First-principles data

DFT-PBE gives hexagonal MgAu3 (P63/mmc) a heat of formation of -0.40 eV per atom.
DFT-r2SCAN predicts that trigonal Be2YNbSiGe (P-3m1) ((2,2) superlattice) has a heat of formation of -0.56 eV per atom.
DFT-PBE predicts that rhombohedral In2B2N2SbAs (R3m) ((1,1) superlattice) has a heat of formation of 0.05 eV per atom.
SevenNet-0 (machine-learned potential) predicts that SnPbGeSi (P-4m2) (2 + 2 superlattice) has a heat of formation of 0.27 eV per atom.
PET-OMAD-S (machine-learned potential) predicts that an ultrathin sheet of Ge2P2Te (remark: doubtful: it includes the strain energy of another functional's geometry) has a heat of formation of 0.17 eV per atom.
DFT-r2SCAN gives trigonal ZnHgSTe (P3m1) a heat of formation of -0.42 eV per atom.
DFT-PBE predicts that orthorhombic Li3PSe2S2 (Fmm2) ((1,1) superlattice) has a heat of formation of -0.85 eV per atom.
DFT-PBE predicts that orthorhombic CrNiAs (Pmm2) (remark: doubtful: it includes the strain energy of another functional's geometry) has a heat of formation of -0.02 eV per atom.
DFT-PBEsol gives hexagonal Ta2MoWN4 (P-6m2) ((1,1) superlattice) a heat of formation of -0.85 eV per atom.
SevenNet-0 (machine-learned potential) gives CuPt-ordered InAs0.5Sb0.5 (R3m) a heat of formation of -0.16 eV per atom.
DFT-PBEsol predicts that trigonal ZrCrCN (P3m1) has a heat of formation of -0.42 eV per atom.
DFT-PBE gives trigonal CdZnSeTe (P3m1) (remark: doubtful: it includes the strain energy of another functional's geometry) a heat of formation of -0.61 eV per atom.